Compound & Symmetry & System & Functional & Remark & Result \\
\hline
MoLa$_2$N$_2$O$_2$ & P$\bar{6}$m2, No. 187 & under 2.5 GPa & r2SCAN & - & magnetic moment per atom 0.18 μB per atom \\
ordered AlP$_{0.75}$As$_{0.25}$ & R3m, No. 160 & shear strain of +2.25% between the [1$\bar{1}$00] and [0001] directions & PBE & - & computed minimum direct band gap 2.177 eV \\
ordered Cd$_{0.25}$Hg$_{0.25}$Zn$_{0.5}$S & P3m1, No. 156 & ε$_{biax}$ = -2% in the (0001) plane & r2SCAN & - & unit cell dimension a 3.887 Å; c-axis lattice parameter 13.43 Å; ρ$_{calc}$ 5.406 g/cm3; nearest-neighbor distance averaged over all atoms 2.394 Å; distance from zinc to the closest atom in its first coordination shell 2.311 Å; longest Zn–neighbour distance in the first coordination sphere 2.369 Å \\
SiZr$_2$TiO$_8$ & I$\bar{4}$, No. 82 & - & SevenNet-0 (machine-learned potential) & without LO-TO splitting & highest Γ-point phonon frequency 807 cm-1 \\
GaInZn$_3$O$_6$ & R3m, No. 160 & ε$_{biax}$ = +2.4% in the (0001) plane & PBEsol & - & strain perpendicular to the (0001) plane -2.168 % \\
MgNa$_2$GeO$_4$ & C2/m, No. 12 & ε$_{biax}$ = +3% in the (001) plane & PBE0@PBE & - & computed electronic band gap 4.99 eV \\
LuScO$_3$ & R32, No. 155 & - & r2SCAN & - & cell volume per atom 12.7 A^3/atom \\
ordered InP$_{0.75}$Sb$_{0.25}$ & Amm2, No. 38 & - & LDA & - & ΔH$_f$ -0.13 eV atom⁻¹ \\
ordered Sn$_3$Mg$_{0.5}$Zn$_{0.5}$O$_4$ & - & atomically thin sheet & r2SCAN & doubtful & ionization potential (IP) 5.01 eV \\
SnGe2O6 & C222 & at 4 GPa & PBE & - & electron effective mass 0.41 m0 \\
LaRbAsCl & R3m, No. 160 & ε$_{biax}$ = -0.5% in the (0001) plane & HSE06@PBE & - & computed electronic band gap 2.58 eV \\
V$_6$Y$_6$P$_{17}$ & Fmm2, No. 42 & - & PBE & - & cell volume per atom 18.7 A^3/atom \\
SnAs$_2$Te$_4$ & I$\bar{4}$m2, No. 119 & in the SnSb$_2$Te$_4$ lattice & PBEsol & - & computed electronic band gap 0.00 eV \\
Mo6PtAl & Pm-3 & - & PET-OMAD-S (machine-learned potential) & - & cell volume per atom 15.1 A^3/atom \\
Ta$_6$CN$_2$ & C2/m, No. 12 & ε$_{biax}$ = -1.2% in the (001) plane & r2SCAN & - & electronic density of states near the Fermi level (within about 0.2 eV) 0.395 states/eV per atom; total energy per atom referenced to zero strain 4.932 meV atom⁻¹; avg. in-plane stress (+ = tension) -4.865 GPa \\
WNb$_3$Se$_8$ & Cmmm, No. 65 & under 6 GPa & r2SCAN & - & unit cell dimension a 8.767 Å; cell parameter along the b axis 8.794 Å; c-axis lattice parameter 6.777 Å; ρ$_{calc}$ 6.956 g/cm3; nearest-neighbor distance averaged over all atoms 2.495 Å; ⟨d$_{NN}$⟩ (Se site, 3-fold coordination) 2.519 Å \\